DFT results

transition-state theory on r2SCAN+rVV10 run on Ge(100)-(2×1), with one H on each dimer atom, reaction Ge-H* + MoF6 → Ge-F* + MoHF5, 1.28 nm² cell, gas at 10 Pa (remark: this method missed its lab check on sticking probabilities; a higher saddle may lie on the way; the path was followed in a higher electronic state) finished: decadic logarithm of the reverse reaction rate constant, k in s⁻¹, at 250 °C = 10.6, log10 γ (γ = reaction probability per collision) at 250 °C = -8.1